germanium (100) surface, initially bare with p(2×2) buckled dimers, with 3.1 × 10¹⁴ O atoms/cm² adsorbed, reaction 1/2 O2(g) → O(surface), 1.28 nm² cell
functional: RPBE//r2SCAN+rVV10
remark: r2SCAN+rVV10 missed its lab check on metals; a rebuilt layer, which a real surface needn't reach
ΔE_r averaged over coverage from 0 to this value: -2.24 eV
coverage-averaged reaction energy, 1.6 nm⁻² → this coverage: -2.47 eV

AlNi3 [No. 221], C bound to the Ni vacancy, C next to 5 Ni
functional: PBEsol on rescaled r2SCAN geometries
remark: not checked against measurements; run without spin, though r2SCAN would give the crystal moments
binding energy of interstitial carbon to the vacancy excluding ZPE (positive for attraction): 0.10 eV
E_b(C–vacancy) for interstitial C (positive = bound, incl. r²SCAN ZPE): 0.12 eV

one B atom on free-standing monolayer h-BN with a single B vacancy
functional: HSE06-D3(BJ) on r2SCAN+rVV10 geometries
remark: barely checked against measurements
adsorption energy at the most favorable site (isolated-atom reference, positive if exothermic): 16.81 eV
energy relative to an adatom on the pristine sheet (at its deepest site): -16.22 eV

reaction Ir(MeCp)* + O* → Ir(cyclo[C(CH2)CHCHCHCH])* + OH* on Ir(211)
functional: RPBE//rev-vdW-DF2
remark: this method puts whole depositions too far uphill
ΔE of reaction with adsorbates at infinite separation: -0.28 eV

clean (110) surface of NiAl, surface Ni atom (bonded to 6 Al and 3 Ni, and to C of the adsorbate; 0.1 Å below the adsorbate-free surface's top heavy atom) beside intact adsorbed HCHO, coverage 1.08 per nm²
functional: r2SCAN+rVV10
minimum bond distance r_min(Ni–Al): 2.34 angstrom
length of the longest nickel–aluminum bond: 2.75 angstrom
d_min(Ni–Ni): 2.70 angstrom
upper end of the Ni–Ni bond-length range: 2.89 angstrom
Ni–C bond length to the adsorbate: 1.93 angstrom

CoCp2 adsorbed on Co(0001)
functional: rev-vdW-DF2
remark: this method missed its lab check on binding energies
adsorption free energy in the harmonic approximation at 200 °C and 10 Pa: -0.02 eV
adsorption free energy in the harmonic approximation at 300 °C and 10 Pa: 0.25 eV
adsorption free energy in the harmonic approximation at 400 °C and 10 Pa: 0.52 eV

a free-standing (111) film of 8 cation layers cut from monoclinic (P21/c) HfO2, in-plane lattice relaxed, with areas as cut, bare
functional: LDA on r2SCAN+rVV10 geometries
remark: not checked against measurements
E_surf (mean of both faces): 1.6 J/m^2
E − E(bulk monoclinic P21/c): 296.3 meV per cation
absolute vacuum-level difference between the two surfaces: 0.00 eV

Mo(110), with half a layer of O in threefold hollows (2×1), surface Mo atom (bonded to 2 O and 10 Mo, and to O of the adsorbate; 1.1 Å below the adsorbate-free surface's top heavy atom) beside intact adsorbed iPrOH, coverage 0.89 per nm²
functional: r2SCAN ΔSCF on r2SCAN+rVV10 geometries
binding energy of the Mo 3d5/2 photoemission line (zero at the Fermi level, calibrated using one measured line): 228.37 eV
Mo 3d5/2 binding energy shift relative to the substrate peak: 0.47 eV
initial-state part of BE(Mo 3d5/2) − BE(substrate Mo 3d5/2): 0.55 eV
relaxation contribution to the Mo 3d5/2 chemical shift with respect to the substrate peak: -0.08 eV

a-InGaZnO4 obtained at a quenching rate of 3 K ps⁻¹, In atom (with a share of the trapped electrons; neighbours O at 2.04, 2.18, 2.23, 2.34 and 2.59 Å; nearest metal Zn at 2.65 Å; 2.31 Å from the defect) at an O vacancy (charge 0; the missing O was bonded to 1 In, 1 Ga and 2 Zn; nearest metals Zn at 1.4 Å, Zn at 1.7 Å, In at 2.3 Å, Ga at 2.7 Å and Ga at 3.1 Å)
functional: DFT (r2SCAN)
remark: not checked against measurements; a learned potential made the glass; includes a lasting rearrangement of the glass; with the core hole its sign may differ
initial-state In 1s binding energy relative to the average for indium in the defect-free film: -0.04 eV
In 1s binding energy shift in the initial-state approximation, relative to the same atom without the defect: -0.01 eV

the Mo vacancy on Si-terminated A15 Mo3Si(210), ideal cut, lowest-energy termination
functional: DFT (PBEsol)
remark: the same calculation in r2SCAN missed its lab check on pure metals' adatoms; this ideal face wouldn't be stable in equilibrium
hopping barrier along [001]: 1.63 eV

gaseous BiBr2⁻, triplet, anion of: bismuth dibromide
functional: ωB97X-D3(BJ)
center-to-ligand Bi-Br separation: 2.821 angstrom
angle Br-Bi-Br: 180 deg

amorphous hydrogenated silicon carbonitride (a-SiCN:H) containing 39 at.% hydrogen (Si36N22C28H54 model), reaction Si-C + H2 → Si-H + H-C of one molecule with one Si-C bond, at one 1.92 Å bond picked for a low transition state, with the attacked Si bonded to 2 N and 2 C, and the leaving C to 1 H and 3 Si at angles of 93°, 102° and 146° to the bond
functional: PBE0-D3(BJ) on r2SCAN+rVV10 geometries
remark: the same calculation in r2SCAN+rVV10 missed its lab check on reaction energies; the glass is a bond-switching model
overall reaction energy from the free gas molecule and guest-free glass to the product (negative if downhill): -0.46 eV

the gas-phase reaction ZnF2 + NH3 → ZnF(NH2) + HF
functional: ωB97M-V//PBE0-D3(BJ) in PySCF
remark: not checked against measurements; the saddle lies below the separated products; the reactants first form a complex; the barrier from the reactants' complex may be much higher
ΔH‡ (298 K), one step, relative to separated reactants: -14.6 kJ mol⁻¹

an isolated pair of neutral Zn and Y atoms, lowest electronic state found, relative to the separate atoms
functional: scalar-relativistic MP2
remark: not checked against measurements
pair potential V(r) at r = 0.9 Å: 201.0 eV
pair potential V(r) at r = 1 Å: 127.9 eV
pair potential V(r) at r = 1.1 Å: 83.35 eV
pair potential V(r) at r = 1.2 Å: 55.00 eV
pair potential V(r) at r = 1.3 Å: 36.77 eV
pair potential V(r) at r = 1.4 Å: 25.04 eV

face-centered cubic Rh, substitutional Co dopant
functional: DFT (r2SCAN)
remark: the same calculation in PBEsol missed its lab check
trace of the relaxation volume tensor: -1.8 Å3
dE_f/dε for biaxial strain in the (111) plane, tension positive: 47 meV/%
strain coefficient of the formation energy for uniaxial stress along [100], tension positive: 12 meV/%

gaseous SnF2, name: tin difluoride
functional: ωB97M-V//ωB97X-D3(BJ)
Sn 5p contribution to the orbital occupied by the extra electron at the optimized anion geometry: 90 %
F 2p contribution to the orbital occupied by the extra electron at the optimized anion geometry: 7 %
√⟨r²⟩ of the excess-electron orbital at the anion's equilibrium structure: 2.2 angstrom